Computed values

Nb<sub>2</sub>Pt (I4/mcm), +0.8% equibiaxial strain in (001) by PBEsol -> mean density of states in a window of roughly ±0.2 eV centred on E<sub>F</sub> 0.948 states/eV per atom, ΔE vs. the undeformed cell 3.008 meV per atom, mean in-plane stress (negative in compression) 3.501 GPa
CoPt<sub>8</sub> (I4/mmm) by PBEsol+SOC -> mean density of states in a window of roughly ±0.2 eV centred on E<sub>F</sub> 1.417 states/eV per atom, max. atomic spin moment m<sub>s</sub> 2.049 μ_B, magnitude of the largest atomic orbital magnetic moment 0.048 μ_B
ZrNi2P2 (I4/mmm), -0.5% biaxial strain in the (100) plane by MS-B86bl -> mean density of states in a window of roughly ±0.2 eV centred on E<sub>F</sub> 0.316 states/eV per atom, ΔE vs. the undeformed cell 0.720 meV per atom, mean in-plane stress (negative in compression) -1.838 GPa
ordered Ta<sub>0.5</sub>Nb<sub>2.5</sub>Fe (I4/mmm) by MS-PBEl -> mean density of states in a window of roughly ±0.2 eV centred on E<sub>F</sub> 0.842 states/eV per atom, near-E<sub>F</sub> spin polarization 19.27 %, max. atomic spin moment m<sub>s</sub> 1.561 μ_B
Co4Si (I4/m), -1.5% uniaxial strain along [001], other dimensions held by r2SCAN -> mean density of states in a window of roughly ±0.2 eV centred on E<sub>F</sub> 0.776 states/eV per atom, near-E<sub>F</sub> spin polarization -56.18 %, max. atomic spin moment m<sub>s</sub> 1.650 μ_B, ΔE vs. the undeformed cell 2.147 meV per atom, uniaxial stress (+ tensile, − compressive) -3.860 GPa
MgMn2HgTe4 (Pm) by PBEsol (remark: not the ground state) -> mean density of states in a window of roughly ±0.2 eV centred on E<sub>F</sub> 0.080 states/eV per atom, near-E<sub>F</sub> spin polarization 2.14 %, max. atomic spin moment m<sub>s</sub> 4.378 μ_B
NiTi martensite, +1% strain applied along the [100] axis by TASK -> mean density of states in a window of roughly ±0.2 eV centred on E<sub>F</sub> 0.459 states/eV per atom, Fermi velocity averaged over the Fermi surface 3.027 10⁵ m/s
Zr<sub>3</sub>Pt<sub>2</sub>LiZn<sub>3</sub> (P-62m) by HSE06 -> mean density of states in a window of roughly ±0.2 eV centred on E<sub>F</sub> 0.430 states/eV per atom
PtPd<sub>2</sub> (Cmcm), -4.5% strain applied along the [001] axis by rev-vdW-DF2 -> mean density of states in a window of roughly ±0.2 eV centred on E<sub>F</sub> 1.864 states/eV per atom, ΔE vs. the undeformed cell 7.452 meV per atom, uniaxial stress (+ tensile, − compressive) -3.390 GPa
L10 VPt, -1% strain applied along the [001] axis by PBEsol+D3(BJ)-ATM -> mean density of states in a window of roughly ±0.2 eV centred on E<sub>F</sub> 0.658 states/eV per atom, Fermi velocity averaged over the Fermi surface 4.716 10⁵ m/s, ΔE vs. the undeformed cell 1.967 meV per atom, uniaxial stress (+ tensile, − compressive) -4.116 GPa
ordered HgSn<sub>0.5</sub>Si<sub>0.5</sub>Bi<sub>2</sub> (I-4) by LDA -> mean density of states in a window of roughly ±0.2 eV centred on E<sub>F</sub> 0.179 states/eV per atom
MgLaY (Cmcm) by rev-vdW-DF2 -> mean density of states in a window of roughly ±0.2 eV centred on E<sub>F</sub> 1.133 states/eV per atom
ZrVAl2 (P4/mmm) by r2SCAN+SOC -> mean density of states in a window of roughly ±0.2 eV centred on E<sub>F</sub> 0.616 states/eV per atom
nickel monosilicide (P6<sub>3</sub>/mmc) by BEEF-vdW -> mean density of states in a window of roughly ±0.2 eV centred on E<sub>F</sub> 0.513 states/eV per atom, Fermi velocity averaged over the Fermi surface 6.798 10⁵ m/s, total-energy difference E − E_Pnma 475.6 meV per atom
BaLaTe<sub>2</sub> (R-3m), +2% (0001) biaxial strain, out-of-plane dimension fixed by r2SCAN -> mean density of states in a window of roughly ±0.2 eV centred on E<sub>F</sub> 0.556 states/eV per atom, Fermi velocity averaged over the Fermi surface 4.848 10⁵ m/s, ΔE vs. the undeformed cell 8.608 meV per atom, mean in-plane stress (negative in compression) 1.706 GPa
Y2Ir2Zn (Immm) by LDA -> mean density of states in a window of roughly ±0.2 eV centred on E<sub>F</sub> 0.498 states/eV per atom
CoNiHg<sub>2</sub> (P4/mmm) by LDA (remark: not the ground state; doubtful: it relaxed to a cell whose proportions differ from the given one's by over 8%) -> mean density of states in a window of roughly ±0.2 eV centred on E<sub>F</sub> 0.792 states/eV per atom, Fermi velocity averaged over the Fermi surface 2.830 10⁵ m/s, max. atomic spin moment m<sub>s</sub> 0.000 μ_B
ZrRu4Ga3 (P4/mmm) by PBEsol -> mean density of states in a window of roughly ±0.2 eV centred on E<sub>F</sub> 0.775 states/eV per atom, shear modulus (VRH average) 93.87 GPa, VRH Young's modulus 246.4 GPa, C<sub>11</sub> 353.4 GPa, C<sub>12</sub> 133.2 GPa, C<sub>13</sub> 167.7 GPa
Mg<sub>2</sub>ScPd<sub>3</sub> (P4/mmm), [110] axis strained by +3%, remaining dimensions unchanged by HSE06 -> mean density of states in a window of roughly ±0.2 eV centred on E<sub>F</sub> 0.272 states/eV per atom, ΔE vs. the undeformed cell 8.594 meV per atom, uniaxial stress (+ tensile, − compressive) 5.274 GPa
Hf<sub>6</sub>N<sub>2</sub>O (P-31m), P = 5 GPa by HSE06 -> mean density of states in a window of roughly ±0.2 eV centred on E<sub>F</sub> 0.497 states/eV per atom
ZrRuRhGa (F-43m) by r2SCAN -> mean density of states in a window of roughly ±0.2 eV centred on E<sub>F</sub> 0.086 states/eV per atom, intraband plasma frequency ω<sub>p</sub> (isotropic average) 1.523 eV, product of resistivity and electron mean free path, averaged over directions 94.48 10⁻¹⁶ Ω m²
NbPt<sub>3</sub> (Pm-3m), +1% (001) biaxial strain, out-of-plane dimension fixed by r2SCAN -> mean density of states in a window of roughly ±0.2 eV centred on E<sub>F</sub> 1.315 states/eV per atom, Fermi velocity averaged over the Fermi surface 2.480 10⁵ m/s, ΔE vs. the undeformed cell 5.615 meV per atom, mean in-plane stress (negative in compression) 5.485 GPa
Ta<sub>3</sub>In (P4/mmm), +2.4% (100) biaxial strain, out-of-plane dimension fixed by HSE06 -> mean density of states in a window of roughly ±0.2 eV centred on E<sub>F</sub> 0.454 states/eV per atom, Fermi velocity averaged over the Fermi surface 4.215 10⁵ m/s, ΔE vs. the undeformed cell 23.31 meV per atom, mean in-plane stress (negative in compression) 7.807 GPa
Mo<sub>3</sub>Al<sub>5</sub> (Cmmm), cell parameters taken from Ta<sub>3</sub>Al<sub>5</sub> by HSE06 -> mean density of states in a window of roughly ±0.2 eV centred on E<sub>F</sub> 0.593 states/eV per atom